Simulation summary

We ran optB88-vdW//rev-vdW-DF2 on Ru(dmbd)(CO)3 adsorbed on Ru(10-15) precovered with 5.9 NH per nm² (1.69 nm² cell, dmbd: 2,3-dimethylbutadiene) (remark: the same calculation in rev-vdW-DF2 missed its lab check on clean surfaces; the layer rearranges into a higher form than its reference, and a lower one may exist; an adsorbed state may be short-lived; it may split as it lands; the search may have missed a lower arrangement of the layer) and found that its adsorption energy penalty vs. the clean surface (positive = weaker binding) is 1.62 eV.

When (In, Cl) co-doped anatase TiO2 (1 In_Ti + 1 Cl_O in 16 f.u.) (lowest arrangement found, stress-free, space group Pm, the ideal anatase cell's axes a ≤ b) is calculated with DFT-LDA (remark: not checked against measurements; includes local shifts around the defects), the mean polar displacement Δ_Ti along a is 0.033 Å, the mean polar displacement Δ_Ti along b is 0.000 Å and the average polar displacement of Ti along c is 0.002 Å.

We ran r²SCAN on r²SCAN+rVV10 geometries on the reaction Mg-O + HCl → Mg-Cl + H-O of one molecule with one Mg-O bond in amorphous phase of MgSiO3 (at one 1.88 Å bond picked for a low product, with the attacked Mg bonded to 4 O, and the leaving O to 1 Si and 2 Mg at angles of 118° and 119° to the bond) (remark: the same calculation in r2SCAN+rVV10 missed its lab check on reaction energies; a learned potential made the glass; other bonds change too; the search is unsure in glasses with a metal; the molecule splits at another bond first; the attacked bond doesn't fully break) and found that its reaction energy ΔE referenced to the isolated molecule and the bare glass, negative if favorable is -1.41 eV.

When an ordered monolayer of the thiol C10H5F17S (R-SH → RS* + ½ H2, R = 1H,1H,2H,2H-perfluorodecyl) on bare (100)-oriented ZrN surface (2.73 molecules per nm², 2 per cell) is calculated with rev-vdW-DF2, the number of gauche dihedrals in the tail chains is 1 per cell, the mean molecule–substrate bond count is 2.5 per molecule, the average adsorbate–substrate bond length d(S–Zr) is 2.77 Å and the adsorbate–substrate bond distance r(F–Zr) is 2.43 Å.

When an ordered monolayer of the alkyne C6H10 (R-C≡CH → RCC* + ½ H2, R = butyl) on bare Al(111) is calculated with optB88-vdW on rev-vdW-DF2 geometries (remark: this kind of calculation missed its lab check), the optimal packing density among 3.63, 4.15 and 4.84 (lowest energy per molecule) is 4.15 molecules/nm².

We ran HSE on Fe on Si's site in 3C-SiC [F-43m] (3C polytype, charge +2, spin 1, about Td symmetry, nucleus: Fe with 4 C at 1.91 Å, part of the defect and with the most spin) (remark: may be spin-contaminated) and found that its net unpaired spin inside the atomic Voronoi polyhedron is 2.833 electrons, its net s-electron spin within the atom's projector augmented-wave sphere is 0.023 electrons, its integrated p spin density inside the atomic PAW sphere is -0.027 electrons and its atomic d spin population ρd (PAW sphere) is 2.744 electrons.

We ran HSE on tetragonal (P42/nmc) Hf0.5Zr0.5O2 co-doped with 9.38 at.% Sc and 9.38 at.% V (cation basis) (stress-free, one quasi-random Hf13Zr13Sc3V3O64 cell) (remark: not checked against measurements; the tetragonal cell is distorted, and is tetragonal only on average) and found that its direction-averaged optical permittivity is 4.66.

We ran ωB97M-V/SMD//B3LYP-D4 on HF attack on a Ge(OH)3-OSiH3 cluster representing oxidized SiGe with Ge–O bond rupture in aqueous medium (no further explicit waters, etchant at 1 mol/L, associative path) (remark: this method missed its lab check) and found that its Gibbs energy ΔG of the post-reactive complex relative to the reactants at infinite separation (25 °C) is 4.7 kJ mol⁻¹.

When the band of the bend of OH bonded to Hf and Si (one mode per cell) at the reacting site after the step O-H* + Hf(NEt2)4 → O-Hf(NEt2)3* + HNEt2 on SiO2(101) (α-cristobalite, 4.9 single silanols/nm²) (1.6 nm² cell) is calculated with r²SCAN+rVV10 (remark: the product may have lower forms), the contrib. of named motion to band is 66 %.

We ran PBEsol (partly with r²SCAN force constants) + T-matrix and Boltzmann transport on Li on Ga's site in wurtzite GaN [P63mc] (neutral, 2 unpaired electrons, 1e20 defects/cm³) (remark: the same calculation in r2SCAN missed its lab check; leaves out scattering by the defect's spin or reorientation; the change in the bonds probably reaches beyond the atoms calculated; from a small supercell, whose images affect the defect strongly; sensitive to a small gap between the defect's levels) and found that its mean phonon-defect scattering rate at 1 THz (force-constant perturbation only) is 0.32 ns⁻¹, its mean phonon-defect scattering rate at 1.5 THz (force-constant perturbation only) is 1.7 ns⁻¹, its mean phonon-defect scattering rate at 2 THz (force-constant perturbation only) is 6.2 ns⁻¹, its mean phonon-defect scattering rate at 3 THz (force-constant perturbation only) is 120 ns⁻¹, its mean phonon-defect scattering rate at 4 THz (force-constant perturbation only) is 91 ns⁻¹ and its mean phonon-defect scattering rate at 6 THz (force-constant perturbation only) is 83 ns⁻¹.

We ran B3LYP-D4/C-PCM with no outer waters on aqueous-phase [Co(CH2N5)2(OH)(H2O)]− (tetrahedral, quartet, ligand bound by 2 ring N; ligand, in any protonation state: 5-aminotetrazolate) and found that its r(O–H) for the most positive H is 0.972 Å, its zero point energy EZP is 375.0 kJ mol⁻¹ and its co-ordination number of the cobalt centre is 4.

When an adatom of Ag on free-standing monolayer InSe is calculated with HSE, the stable defect charge q (EF = midgap) is 1 e, the maximum stable charge state is 1 e and the smallest stable q (signed) is 0.00 e.

When the first transition state in the aqueous cleavage of the Si-N bond of Si(SiH3)3-NHSiH3 (a cluster model of silicon-rich nitride) by water (3 further explicit waters, in pure water, associative path; at this point: Si-O forms and 2 H transfers) is calculated with B3LYP-D4/C-PCM, the length of the Si–N bond to the leaving group is 1.794 Å, the imaginary frequency magnitude is 676 1/cm, the length of the forming Si–O bond is 1.877 Å and the ∠(incoming group···central atom–leaving group) is 85 °.

When an Ag interstitial in Pb2ZrTiO6 [R3m] is calculated with r²SCAN with HSE06 band edges (remark: a lower state may be missing; less sure for a partly filled d or f shell; a charge may not be stable; the host's gap is unsure), the (+3/+2) charge transition level above the VBM is 0.91 eV, the (+3/+2) charge transition level below the CBM is 2.97 eV, the (+2/+1) charge transition level above the VBM is 1.12 eV and the (+2/+1) charge transition level below the CBM is 2.76 eV.

When MoOCl3(a) → MoCl3(a) + O(a) on the Mo(110) surface with a preadsorbed boron density of 23.2 atoms/nm² (1.12 nm² cell) is calculated with harmonic transition-state theory on RPBE//rev-vdW-DF2 (remark: the barrier may be too high, as the path starts above the reactants' lowest state; may be too fast, as any rise to the separated fragments isn't counted), the log10 of the rate constant of the forward reaction in s⁻¹ at 200 °C is 4.6, the log10 of the rate constant of the forward reaction in s⁻¹ at 300 °C is 6.2, the log10 of the rate constant of the forward reaction in s⁻¹ at 400 °C is 7.4 and the log10 of the reactive sticking coefficient at 300 °C is -1.2.

When the reaction O-H* + WF6 → O-WF5* + HF (first ligand exchange) on hydroxylated cubic bixbyite In2O3(111) with 3.4 bridging OH groups per nm² (1.78 nm² cell) is calculated with r²SCAN+rVV10 (remark: other bonds change too), the d(H–F) at the TS (bond formed) is 1.08 Å, the d(W–O) at the TS (bond formed) is 1.77 Å, the R(O-H) in the transition-state geometry, bond broken is 1.29 Å, the R(W-F) in the transition-state geometry, bond broken is 2.56 Å and the lower bound on the TS imaginary frequency is 147 1/cm.

We ran transition-state theory on HSE06//r²SCAN+rVV10 with r²SCAN+rVV10's prefactor on a H adatom on bare InP(110) (remark: the same calculation in r2SCAN+rVV10 missed its lab check on barriers) and found that its jump rate per path along the easiest diffusion direction at 25 °C is 5.7e-09 s⁻¹, its jump rate per path along the easiest diffusion direction at 100 °C is 0.00012 s⁻¹, its jump rate per path along the easiest diffusion direction at 250 °C is 11 s⁻¹ and its jump rate per path along the easiest diffusion direction at 400 °C is 6100 s⁻¹.

We ran rev-vdW-DF2 on an ordered monolayer of the alkyne C10H18 (C-H* + R-C≡CH → C-CH=CHR*, R = octyl) on diamond(111) with each outermost C atom bearing one H (3.65 molecules per nm², 1 per cell) and found that its number of gauche dihedrals in the tail chains is 0 per cell, its mean molecule–substrate bond count is 1 per molecule and its bond length from the molecule's C to the surface's C is 1.53 Å.

We ran PBEsol (partly with r²SCAN force constants) + T-matrix and Boltzmann transport on Mn substituting for Zn in wurtzite ZnO (neutral, 5 unpaired electrons, 1e20 defects/cm³, averaged over directions) (remark: the same calculation in r2SCAN missed its lab check; leaves out scattering by the defect's spin or reorientation) and found that its lattice thermal conductivity (T = 300 K, boundary mean free path Λb = 20 nm) is 9.81 W/(m·K), its lattice thermal conductivity (T = 300 K, boundary mean free path Λb = 100 nm) is 19.0 W/(m·K) and its lattice thermal conductivity (T = 300 K, boundary mean free path Λb = 1000 nm) is 31.2 W/(m·K).

When a Mg monomer on Rh(110) is calculated with GGA-PBEsol (remark: the same calculation in r2SCAN+rVV10 missed its lab check on barriers), the minimum activation energy for surface diffusion by hopping is 0.248 eV, the ΔE_hop, second easiest direction is 1.179 eV and the E_exch, barrier for swapping with a top-layer atom is 0.930 eV.

When one nitrogen atom introduced into the amorphous Ta50Si20N30 structure (mean over cells, without zero-point energy) is calculated with RPBE on rescaled r²SCAN geometries (remark: not checked against measurements; the glass itself settled at a site, which makes this unsure; exchange with the host's own atoms wasn't searched, and may be easier; for H in metallic glasses such barriers are mostly above the measured ones; a learned potential made the glass), the Ea for diffusion is 2.07 eV.

We ran HSE on S on As's site next to a vacancy of Ga in CuAu-I ordered InGaAs2 [P-4m2] (an ordered alloy, in its lowest form at each charge) (remark: not checked against measurements) and found that its ΔEf (q = -1, EF = E_VBM) at a hydrostatic volume change ΔV/V0 = -1.5% is -93 meV, its ΔEf (q = -1, EF = E_VBM) at a hydrostatic volume change ΔV/V0 = +1.5% is 67 meV, its formation enthalpy change of the defect in charge state -1 with -2% equibiaxial strain in the (001) plane, Fermi energy at the valence-band edge is -132 meV, its formation enthalpy change of the defect in charge state -1 with +2% equibiaxial strain in the (001) plane, Fermi energy at the valence-band edge is -4 meV, its E_form(ε = -1%) − E_form(ε = 0), uniaxial σ ∥ [100] in tetragonal indexing, q = -1, EF = EV, lowest-energy orientation is -70 meV and its E_form(ε = +1%) − E_form(ε = 0), uniaxial σ ∥ [100] in tetragonal indexing, q = -1, EF = EV, lowest-energy orientation is -31 meV.

We ran HISS + transition-state theory with r²SCAN prefactors on an O vacancy in amorphous In-Ga-Zn oxide (In:Ga:Zn = 10:1:1) (177-atom sample no. 1) (remark: a learned potential made the glass; not checked against measurements; a lower path may be missing) and found that its log₁₀ Dq (cm² s⁻¹), q = +2, at 100 °C is -25.2, its log₁₀ Dq (cm² s⁻¹), q = +2, at 200 °C is -20.5, its log₁₀ Dq (cm² s⁻¹), q = +2, at 300 °C is -17.3 and its log₁₀ Dq (cm² s⁻¹), q = +2, at 400 °C is -14.8.

When Rh at the Σ5 (310)[001] symmetric tilt grain boundary in fcc Cu (one solute atom per 0.81 nm²) is calculated with RPBE (remark: only its sign in r2SCAN was checked against measurements), the ΔW_sep per solute atom (Rice-Wang), solute at the most stable site of either fracture surface, negative for embrittlement is 0.15 eV.

We ran r²SCAN molecular dynamics on the recoil ejection of WCl from the surface of initially adsorbate-free W(110) slab with Cl added at an areal density of 3.5 nm⁻² (kick along the outward normal to the group WCl as a whole with ligands that it shared with its neighbours, which has 10 W-W and 2 Cl-W bonds to the surface and whose W lies 1.91 Å below the highest atom, 0.85 nm² cell at 0 K, one trajectory after a recoil of 12.74 eV) and found that its increase in potential energy at t = 159.84 fs is 9.85 eV, its increase in potential energy at t = 208.24 fs is 10.67 eV and its increase in potential energy at t = 261.83 fs is 10.57 eV.

When Ni on B's site in BN [F-43m] (net spin 2 μB at charge -1 and 1 μB at charge -2) is calculated with HSE (remark: such values missed their lab check), the Franck–Condon relaxation energy in charge state -1 after a vertical transition from charge state -2 is 0.45 eV, the Huang–Rhys factor in charge state -1, starting from the geometry of charge state -2 is 4.8, the effective harmonic phonon energy of the q = -1 potential energy curve in the -1/-2 configuration coordinate diagram is 78 meV, the Franck–Condon relaxation energy in charge state -2 after a vertical transition from charge state -1 is 0.43 eV, the Huang–Rhys factor in charge state -2, starting from the geometry of charge state -1 is 4.6 and the effective harmonic phonon energy of the q = -2 potential energy curve in the -1/-2 configuration coordinate diagram is 76 meV.

When a Ti–Ge defect pair (Ti_Ga–Ge_Ga) in beta-Ga2O3 [C2/m] (charge +1, spin 1/2, on the Ga site with 4 O at a mean 1.84 Å and the Ga site with 6 O at a mean 2.00 Å, about C1 symmetry, nucleus: Ga with 4 O at 1.83 to 1.87 Å, 3.45 Å from the atom with the most spin) is calculated with PBEsol on HSE06 geometries (remark: rough, as it's sensitive to the k-mesh; the isotropic part lacks core polarization), the ⁶⁹Ga isotropic hyperfine coupling is 1.02 MHz and the ⁶⁹Ga anisotropic hyperfine parameter b (A∥ = a + 2b) is 0.49 MHz.

We ran r²SCAN with a full core hole on an O atom (of a hydroxyl; neighbours Ga at 1.93 Å (which has 4 O), Zn at 2.06 Å (4 O), In at 2.31 Å (6 O); H at 0.982 Å; 0.98 Å from the defect) at interstitial H (charge +1; as a hydroxyl; nearest metals Ga at 2.4 Å, Zn at 2.5 Å, Ga at 2.7 Å, Zn at 2.8 Å and In at 2.9 Å) in amorphous multicomponent oxide with In, Ga and Zn cations in a mole ratio of 1:1:2 (1 eV broadening, energy scale calibrated to ZnO's measured peak) (remark: such values missed their lab check; a learned potential made the glass) and found that its O K-edge onset energy (σ = 0.25 Mb) is 534.28 eV, its O K-edge XAS centroid (528–548 eV) is 539.50 eV, its photon energy of the 1st of 2 absorption maxima at the oxygen K edge is 536.5 eV and its energy of the 2nd of 2 peaks in the O K-edge XANES is 539.3 eV.

We ran r²SCAN on interstitial F at the Σ9 (221)[1-10] symmetric tilt grain boundary in fluorite CoSi2 (one solute atom per 1.27 nm²) (remark: not checked against measurements; the two sides sheared, so it depends on the coverage) and found that its segregation energy from its most stable form, which pushes one Co off its site into an interstice, in bulk CoSi2 (negative if bound) (most stable site) is -0.38 eV.

When one S atom on free-standing monolayer h-BN with a four-atom hole (one B and its three neighbours) (at the transition state for passing through) is calculated with r²SCAN+rVV10 (remark: bonds of the sheet break open; within the noise), the harmonic wavenumber of the guest with the sheet held still, 3rd highest mode, negative if imaginary is -11 1/cm.

We ran r²SCAN+rVV10//rev-vdW-DF2 on the reaction Mo((CH3)3CN)2(CH3NCH2)(N(CH3)2)* → Mo((CH3)3CN)2(N(CH3)2)* + CH3NCH2* on Si-terminated Mo5Si3(110) (remark: this method puts whole depositions too far uphill) and found that its reaction energy with each species adsorbed separately is -1.67 eV.

We ran RPBE on the Co_Al substitutional defect at the coincidence interface between RuAl(110) and O-terminated SiO2(0001) (α-quartz) (one solute atom per 1.26 nm², matched at 10:6 surface cells, rotated by 0°, SiO2 strained by 1.1% and -1%) (remark: not checked against measurements; an idealized interface, with no sites tried inside the SiO2; the partner has distorted; the host has moments that may be an artifact; the interface was relaxed in a higher electronic state) and found that its minimum segregation energy over all sites, relative to a substitutional site in bulk RuAl (negative if bound) is -0.33 eV.